Task: estimate the HSE06 + SOC result for the In<sub>0.375</sub>Ga<sub>0.625</sub>N/In<sub>0.125</sub>Al<sub>0.875</sub>N heterojunction (substrate: ZnO(0001)) (remark: this method failed a lab check: barrier for holes).
Answer: hole barrier from the first layer into the second 0.728 eV

Task: estimate the HSE06 + SOC result for the Ge/AlAs<sub>0.8125</sub>Sb<sub>0.1875</sub> heterojunction (substrate: GaAs(110)).
Answer: hole barrier from the first layer into the second 0.829 eV, calculated first layer's gap 0.711 eV and calculated second layer's gap 1.40 eV

Task: estimate the a dielectric-dependent hybrid + SOC result for the β-Al<sub>0.75</sub>Ga<sub>1.25</sub>O<sub>3</sub>/β-Al<sub>1.25</sub>Ga<sub>0.75</sub>O<sub>3</sub> heterojunction (substrate: β-Al<sub>0.25</sub>Ga<sub>1.75</sub>O<sub>3</sub>(−201)) (remark: this method failed a lab check: barrier for holes).
Answer: hole barrier from the first layer into the second 0.159 eV

Task: estimate the HSE06 + SOC result for In0.375Ga0.625N/In0.1875Ga0.8125N on In0.375Ga0.625N(0001) (remark: this method failed a lab check: barrier for holes).
Answer: hole barrier from the first layer into the second 0.103 eV

Task: estimate the a dielectric-dependent hybrid + SOC result for the Sr<sub>0.5</sub>Pb<sub>0.5</sub>Sn<sub>0.75</sub>Ti<sub>0.25</sub>O<sub>3</sub>/K<sub>0.5</sub>Ag<sub>0.5</sub>NbO<sub>3</sub> heterojunction (substrate: SrSnO<sub>3</sub>(001)).
Answer: hole barrier from the first layer into the second 0.298 eV, calculated first layer's gap 3.97 eV and calculated second layer's gap 2.70 eV

Q: What does HSE06 + SOC give for the Ge/Al<sub>0.1875</sub>Ga<sub>0.8125</sub>As heterojunction (substrate: GaAs(110))?
A: The hole barrier from the first layer into the second is 0.723 eV, the calculated first layer's gap is 0.711 eV and the calculated second layer's gap is 1.53 eV.

Task: estimate the HSE06 + SOC result for the In<sub>0.125</sub>Al<sub>0.75</sub>Ga<sub>0.125</sub>N/AlN heterojunction (substrate: GaN(0001)) (remark: this method failed a lab check: barrier for holes).
Answer: hole barrier from the first layer into the second 0.0966 eV

Task: estimate the HSE06 + SOC result for the Si<sub>0.125</sub>Ge<sub>0.875</sub>/GaP<sub>0.5</sub>Sb<sub>0.5</sub> heterojunction (substrate: In<sub>0.25</sub>Ga<sub>0.75</sub>As(110)).
Answer: hole barrier from the first layer into the second 0.306 eV, calculated first layer's gap 0.392 eV and calculated second layer's gap 1.29 eV